DFT results

orthorhombic Sr$_{2}$LaAlO$_{5}$ [Fmmm] | an estimate of Ce³⁺'s light (r2SCAN+U ΔSCF and a learned potential's force constants) | Ce(III) luminescence Stokes shift (est.) 0.47 eV | estimated bandwidth of each component of the Ce³⁺ emission doublet at 300 K 281 meV
orthorhombic Cd$_{2}$ZnSe$_{3}$ [Pnma] | r2SCAN+rVV10 | bulk modulus B 53 GPa
orthorhombic RhPdP(100) [Pnma] | r2SCAN meta-GGA | surface energy per unit area 1.5 J/m^2
rhombohedral Ba$_{8}$Zr$_{3}$Ta$_{4}$O$_{24}$ [R$\bar{3}$m] | r2SCAN meta-GGA | net magnetization 0.0 μB/atom
NbIr [P4/mmm], (101) surface, sites: 2 | RPA, on RPBE's structures | RPA adsorption energy of CO -1.60 eV
orthorhombic CeTbSe$_{3}$ [Fddd] | r2SCAN meta-GGA (remark: 4f moments left out; the magnetic order is undecided) | largest atom-resolved magnetic moment 1.01 Bohr magnetons | μ_0M_s 0.00 T | energy of the lowest non-ferromagnetic order relative to the ferromagnetic state 0.0 meV per magnetic atom
tetragonal La$_{3}$O$_{4}$Cl [P4/mmm] | r2SCAN meta-GGA | calculated E$_{gap}$ 3.3 eV
PdCrO4 [Cmmm] | HSE06 hybrid DFT | calculated direct band gap 1.75 eV
tetragonal Cd$_{4}$BeS$_{5}$ [I$\bar{4}$] | r2SCAN meta-GGA | E$_{b}$ (hydrogenic donor) 35.2 meV | effective Bohr radius of a hydrogenic donor 22.4 Å | static dielectric constant for point-charge screening 9.1
tetragonal CaCoSi [P4/nmm] | a learned potential, on slabs that it relaxed and DFT didn't | weighted surface energy ⟨γ⟩ from the Wulff construction (slabs optimised with an ML potential, not with DFT) 1.00 J/m^2 | Wulff area fraction of the main facet family from slabs relaxed with a machine-learning potential but not with DFT 48 % | Wulff shape flatness (MLIP-relaxed slabs, no DFT relaxation) 2.26 | Wulff shape elongation (MLIP-relaxed slabs, no DFT relaxation) 1 | Wulff shape sphericity (MLIP-relaxed slabs, no DFT relaxation) 0.83
La3Cu3Bi4 [I-43d] | r2SCAN with spin-orbit coupling | valence-band-edge spin splitting calculated with r²SCAN 2 meV | CBM spin splitting (r2SCAN) 5 meV | valley splitting Δ$_{v}$ of the valence band edge at the r²SCAN level 0.000 meV
hexagonal YMnGe [P$\bar{6}$2m] | r2SCAN meta-GGA | largest atom-resolved magnetic moment 3.86 Bohr magnetons | μ_0M_s 0.00 T | magnitude of the spin polarization at the Fermi level 0.00 % | energy of the lowest non-ferromagnetic order relative to the ferromagnetic state -7 meV per magnetic atom
Co2SiP [P21/c] | r2SCAN meta-GGA | bulk modulus B 212 GPa
rhombohedral Ga$_{2}$O$_{3}$ [R$\bar{3}$m], spin-unpolarized | r2SCAN+rVV10 | formation energy per atom -2.0 eV atom⁻¹ [measured: Ga2O3 (C2/m): formation enthalpy -259.9 kcal/mol (298 K)]
trigonal La$_{2}$WO$_{6}$ [P$\bar{3}$] | r2SCAN+U | calculated direct band gap 3.80 eV
rhombohedral PaB$_{2}$C [R$\bar{3}$m] | r2SCAN meta-GGA | net magnetization 0.0 μB/atom
monoclinic LiSr$_{6}$La$_{2}$V$_{3}$O$_{16}$ [Cm] | r2SCAN+U | surface oxygen vacancy formation energy 3.32 eV
orthorhombic V$_{5}$W$_{4}$S [Amm2] | DFT (PBEsol) | net magnetization 0.0 μB/atom
Ti2Fe2Ru2AlSiH [Pmmm] | r2SCAN meta-GGA | mean atomic volume 12 Å^3/atom
monoclinic NaReN$_{2}$ [P2$_{1}$/m] | r2SCAN meta-GGA | formation energy per atom -0.3 eV atom⁻¹
PtGe2 [Fm-3m] | r2SCAN meta-GGA | bulk modulus B 130 GPa
CaY2Se4 [I-42d] | HSE06 hybrid DFT | calculated direct band gap 2.62 eV
LiCaCuAl [F-43m], (111) surface | DFT (PBEsol) | surface energy per unit area 0.7 J/m^2
monoclinic Ca$_{2}$(C$_{2}$)(CN$_{2}$) [C2/m], (10$\bar{1}$)-oriented surface | DFT (PBEsol) | surface energy per unit area 0.4 J/m^2
Mg2BN2Cl [P-6m2] | r2SCAN+rVV10 | net magnetization 0.0 μB/atom
tetragonal Cu$_{6}$Au$_{3}$Be$_{2}$Zn$_{4}$(001) [I4/mmm] | r2SCAN meta-GGA | CO adsorption energy using the regularized-restored SCAN (r²SCAN) functional -0.48 eV | r²SCAN adsorption energy of C 3.67 eV | r²SCAN adsorption energy difference ΔE_C − ΔE_CO 4.15 eV
monoclinic KCu$_{3}$WS$_{4}$ [P2$_{1}$], neutral Cu vacancy (V$_\text{Cu}$) | r2SCAN meta-GGA | change in total supercell magnetisation on introducing a vacancy 0.60 Bohr magnetons
rhombohedral Mg$_{3}$B$_{4}$ [R$\bar{3}$m] | r2SCAN meta-GGA | formation energy per atom -0.2 eV atom⁻¹
Sr10CoFe4Mo5O30 [P-1] | r2SCAN+U | density 5.64 g/cm3 | E$_{compound}$ − E$_{competing}$ phases 12 meV per atom
orthorhombic LiRh$_{5}$In$_{6}$(010) [Pmmn] | r2SCAN+rVV10 | surface energy per unit area 1.4 J/m^2
CsCl-type RuSi [Pm-3m] | r2SCAN+rVV10 | bulk modulus B 287 GPa
rhombohedral ordered CaSe$_{0.5}$S$_{0.5}$(01$\bar{1}$8) [R3m] | r2SCAN+rVV10 | surface energy per unit area 0.7 J/m^2